Calculated properties

ordered In0.25Al0.75P0.5Sb0.5 (Cm), -2% biaxial strain in the (001) plane by LDA => mean atomic volume 24.6 Å3/atom
La5ScIn2N2 (I4/mmm) by r²SCAN (remark: doubtful: the cell and its end members may not have kept one structure) => excess enthalpy over a mechanical mixture of Pm-3m Sc3InN and Pm-3m La3InN 42.93 meV atom⁻¹
ZrRhPdCu (Pmmm) by PET-OMAD-S (machine-learned potential) => mean atomic volume 14.7 Å3/atom
ordered In0.8Al0.2P0.8As0.2 (I-4m2), at 1 GPa by r²SCAN => min. optical phonon freq. at Γ (imag. as negative) 49.17 cm-1
NaCuHgSiSSe3 (P1) by PBEsol0 => mean atomic volume 23.4 Å3/atom
Sc2NbGaC (P4/mmm) by WC => min. optical phonon freq. at Γ (imag. as negative) 111.9 cm-1
Sc2InAuO6 (P-1) by MACE-MPA-0 (machine-learned potential) => arithmetic mean of the Voigt and Reuss shear moduli 53.57 GPa, VRH Young's modulus 141.3 GPa, maximum phonon frequency at Γ (simulation cell) 600.1 cm-1, excess enthalpy over a mechanical mixture of P-1 Sc3AuO6 and P-1 In3AuO6 11.76 meV atom⁻¹, Poisson's ratio (Voigt–Reuss–Hill average) 0.319, longitudinal wave speed cL in a polycrystal 5.451 km s⁻¹
CaYZn2Ge2 (P-3m1), on the lattice of CaYCu2Ge2 by GGA-PBEsol (remark: without LO-TO splitting) => ω_max(Γ) 257 cm-1
Mg3BN3 (P4/mmm), -1.2% uniaxial strain along [001] by MS0 => calculated smallest valence-to-conduction band gap at the same k-point 0.771 eV
ordered AlSe0.5S0.5 (Pmn21) by PET-MAD-S 1.6 (machine-learned potential) => K0 36 GPa
ZnIn3SbTe4 (P1), on the lattice of ZnIn3AsTe4 by AM05 => calculated smallest valence-to-conduction band gap at the same k-point 0.797 eV
Ge2SSeTe2 (P3m1), on the lattice of Sn2SSeTe2 by rVV10 => min. optical phonon freq. at Γ (imag. as negative) -110.2 cm-1
Cu (Fm-3m), -2% uniaxial strain along [001] by r²SCAN => room-temperature resistivity 1.7 micro-ohm cm [lab value: unstrained Cu (Fm-3m): resistivity 1.72 μΩ cm (OFHC copper)]
ordered Ti2Ni2InSb0.5As0.5 (I-4) by r²SCAN => min. optical phonon freq. at Γ (imag. as negative) 104.4 cm-1
ordered CsCuClI0.5Br0.5 (Amm2), +4.5% uniaxial strain along [001] by HSE => longest Cs–X distance (X = first-shell neighbor) 3.519 Å, average lateral strain -1.383 %
Mg3Pb3Se5Te (P3m1), on the lattice of Mg3Cd3Se5Te by r²SCAN => min. optical phonon freq. at Γ (imag. as negative) -36.10 cm-1
Lu2O2Te (P-3m1), -1% biaxial strain in the (10-10) plane by GGA-PBEsol (remark: without LO-TO splitting) => ω_max(Γ) 473 cm-1
ordered Bi2S2.5Te0.5 (C2/m) by HSE => mean atomic volume 32.0 Å3/atom
TiAu2 (I4/mmm), -1.2% biaxial strain in the (100) plane by AM05 => mean density of states in a window of roughly ±0.2 eV centred on EF 0.700 states/eV per atom, mean Fermi speed 1.776 10⁵ m/s, spin polarization around the Fermi energy 16.46 %, largest on-site spin moment 0.169 μB
Tl2LiYI6 (Fm-3m) by N12 => min. optical phonon freq. at Γ (imag. as negative) -34.28 cm-1, average high-frequency dielectric constant 4.814, n∞ (orientational average) 2.194, optical anisotropy Δn (ne − no) 0.000
3R-WS2 (R3m) by r²SCAN+D3(BJ) => lattice parameter along the a axis 3.171 Å, cell parameter along the c axis 18.56 Å, density 7.645 g/cm^3, mean NN distance 2.405 Å, smallest first-neighbour distance of tungsten 2.405 Å, longest W–X distance (X = first-shell neighbor) 2.405 Å [lab value: a = 3.162, c = 18.5 Å (3R), density 7.73 g/cm³ (3R)]
AsNO (Cc), on the lattice of PNO by DSH => calculated E_gap 5.74 eV
CsScTe2 (P63/mmc) by HSE => me* 0.52 mₑ
CdHgZn2S4 (R3m), -4.5% uniaxial strain along [11-20] by r²SCAN+D3(BJ) => mean atomic volume 21.8 Å3/atom
CsLiZrF6 (P312) by WC => calculated E_gap 7.01 eV
RuCuBi2O6 (R3) by HSE (remark: not the ground state; doubtful) => calculated E_gap 1.04 eV
Mg3Sc4Rh (P4/mmm) by r²SCAN => calculated E_gap 0.00 eV
Os2O5 (C2/m) by HSE03 => mean density of states in a window of roughly ±0.2 eV centred on EF 0.193 states/eV per atom
Sc6Sn2O (Fm-3m) by GGA-PBEsol => min. optical phonon freq. at Γ (imag. as negative) 101.7 cm-1, EPC constant λ 0.725, electron MFP at room temperature 1.673 nm
HfPtS3Se (Cm) by TM => me* 0.46 mₑ
BiCuO2 (P63/mmc), on the lattice of YCuO2 by DD-RSH-CAM => calculated E_gap 2.04 eV
In3Ga2AlP6 (P-4m2) by LDA => hole eff. mass (directional harmonic avg.) 0.184 mₑ